Simulation summary

orthorhombic SrH<sub>4</sub>O<sub>3</sub> (Pmc2<sub>1</sub>, #26), two-dimensional (2D) nanosheet, layer count 2 | HSE06@PBE | CBM depth below vacuum: 1.86 eV